DFT-PBEsol run on Mg3AgCu2 in P4/mmm, (110) surface, 8.8 Å film finished: surface formation energy = 1.02 J/m2
BLYP run on monoclinic V5Ru2 in C2/m, (001)-oriented surface, 13.1 Å film (remark: doubtful: it includes the strain energy of another functional's geometry) finished: surface formation energy = 2.41 J/m2
OFR2 run on tetragonal V5Se4 in I4/m, (101)-oriented surface, 12.3 Å film (remark: doubtful: it includes the strain energy of another functional's geometry) finished: surface formation energy = 1.33 J/m2
DFT-HSE06 run on monoclinic Cd4HgSeTe4 in Cm, (010)-oriented surface, 4.5 Å film finished: surface formation energy = 0.17 J/m2
DFT-PBEsol run on monoclinic BaAs3 in P2_1/c, (110)-oriented surface, 9.9 Å film finished: surface formation energy = 0.43 J/m2
DFT-r2SCAN run on monoclinic MnCoPt2Ni2 in P2/m, (001)-oriented surface, 6.3 Å film finished: surface formation energy = 1.35 J/m2
DFT-r2SCAN run on Ir2CoAl4 in R-3m, (0001) surface, 6.6 Å film finished: surface formation energy = 1.67 J/m2
r2SCAN+D3(BJ) run on monoclinic Cs2PbBr4 in C2/m, (100)-oriented surface, 18.7 Å film (remark: doubtful: it includes the strain energy of another functional's geometry) finished: surface formation energy = 0.20 J/m2
DFT-r2SCAN run on rhombohedral Ir2Pd3 in R-3m, (10-11)-oriented surface, 7.1 Å film finished: surface formation energy = 2.19 J/m2
DFT-PBEsol run on trigonal Ca2Ag6Zn in P-3m1, (10-10)-oriented surface, 10.1 Å film finished: surface formation energy = 0.88 J/m2
DFT-PBEsol run on orthorhombic TaCo in Cmcm, (110)-oriented surface, 12.7 Å film finished: surface formation energy = 2.85 J/m2
DFT-HSE06 run on rhombohedral Li2CaAg2As2 in R-3m, (10-11)-oriented surface, 3.7 Å film (remark: doubtful: it includes the strain energy of another functional's geometry) finished: surface formation energy = 0.89 J/m2